DFT results

* Zn₈TeSe₇ [#216]: r²SCAN shear modulus 29 GPa, Young's modulus 76 GPa
* BeZn₂P₂ [#137]: r²SCAN shear modulus 55 GPa, Young's modulus 133 GPa
* GeSi₇N₁₆ [#148]: r²SCAN shear modulus 352 GPa, Young's modulus 786 GPa
* rock-salt InAs [Fm-3m]: r²SCAN shear modulus 33 GPa, Young's modulus 86 GPa; vs measured: InAs (F-43m): Young's modulus 76 GPa (polycrystal); InAs (zincblende, F-43m): shear modulus 31.4 GPa (isotropic polycrystal average)
* Zr5Si4 [P41212]: r²SCAN shear modulus 89 GPa, Young's modulus 220 GPa
* Hf₂InB [#194]: r²SCAN shear modulus 72 GPa, Young's modulus 177 GPa
* CdIn₅Sn₂O₁₂ [#146]: r²SCAN shear modulus 61 GPa, Young's modulus 163 GPa
* MnFe₃Co₂Rh₂ [#224]: r²SCAN shear modulus 102 GPa, Young's modulus 260 GPa